Computed values

[PET-MAD-S 1.6 (machine-learned potential)] TaW (space group Cmmm): formation energy from the elements = -0.06 eV per atom
[PBEsol] Y3AlO6 (space group Cm), -1.2% biaxial strain in the (001) plane: energy relative to the unstrained structure = 2.728 meV atom⁻¹, mean biaxial stress (tension positive) = -2.437 GPa